When C3H6N7NaO2 (10-1) (C2/c) (terminated by a half-occupied layer of Na over N, from the bulk band edges) is calculated with r2SCAN+rVV10, the ionisation energy is 6.54 eV. We ran HSE06 on monoclinic copper germanium sulphide (010) (Cc) (terminated by CuGeS2 over Cu2S2, from the bulk band edges) and found that its ionisation energy is 5.70 eV. When Bi-site Mg in Bi10O12(SeO4)3 (C2) (site 4c at 0.24 0.5 0.82, in equilibrium with the phases into which the crystal would decompose) is calculated with r2SCAN with HSE06 band edges (remark: further charges may be stable), the ΔHf (EF = E_VBM + Eg/2) is 0.51 eV. When CoPd8 (110) (I4/mmm) (terminated by 3 Pd over CoPd2) is calculated with r2SCAN, the vacuum work function is 4.96 eV. We ran r2SCAN+rVV10 with HSE06 band edges on a H interstitial in BaCu2GeSe4 (P3121) (in the growth that favours it most) (remark: further charges may be stable) and found that its ΔHf (EF = E_VBM + Eg/2) is 1.55 eV. We ran r2SCAN with HSE06 band edges on interstitial Na in O3-NaRhO2 (R-3m) (remark: further charges may be stable) and found that its zero-phonon line for hole capture in charge state 0 is 2.28 eV, its reorganization energy for hole capture by the q = 0 defect is 0.64 eV, its average phonon energy ⟨ħω⟩ for hole trapping at a defect of charge 0 is 55 meV, its classical energy barrier for hole capture by multiphonon emission at charge 0 is 1.06 eV, its photoluminescence peak energy for radiative recombination of a valence-band hole with the defect in charge state 0 is 1.64 eV and its FWHM at 300 K of the luminescence from hole capture by a centre of charge 0 is 0.50 eV. We ran r2SCAN with HSE06 band edges on F-site S in ZrF4 (zirconium(IV) fluoride) (P21/c) (site 4e at 0.14 0.66 0.52) (remark: further charges may be stable) and found that its N_unpaired (q = +3) is 0.00, its N_unpaired (q = +2) is 1, its N_unpaired (q = +1) is 0.00, its N_unpaired (q = 0) is 1 and its N_unpaired (q = -1) is 0.00. We ran r2SCAN on CoAs (Pnma) and found that its Co–As nearest-neighbor distance is 2.30 Å. We ran HSE06 on C8H12Li2N2O13 (010) (P21/m) (terminated by 2 H over C2HO2, from the bulk band edges) and found that its electron affinity (EA) is 5.22 eV. When Te-site F in BiSbTe3 (R3m) (site 3a at 0 0 0.39, in the growth that favours it most) is calculated with r2SCAN+rVV10 with HSE06 band edges (remark: further charges may be stable), the ΔHf (EF = E_VBM + Eg/2) is 1.09 eV. When interstitial Si in SiC (carborundum) (P3m1) is calculated with r2SCAN with HSE06 band edges (remark: further charges may be stable), the zero-phonon line for hole capture in charge state +3 is 1.35 eV, the reorganization energy for hole capture by the q = +3 defect is 0.16 eV, the average phonon energy ⟨ħω⟩ for hole trapping at a defect of charge +3 is 84 meV, the lower limit of the Huang-Rhys parameter for hole capture at q = +3 is 2.0, the classical energy barrier for hole capture by multiphonon emission at charge +3 is 2.14 eV and the photoluminescence peak energy for radiative recombination of a valence-band hole with the defect in charge state +3 is 1.19 eV. We ran r2SCAN with HSE06 band edges on a vacancy on the O sublattice in Na3AgO2 (Ibam) (remark: further charges may be stable) and found that its spectral width of the emission at T = 300 K (e⁻ capture, initial q = +1) is 0.37 eV.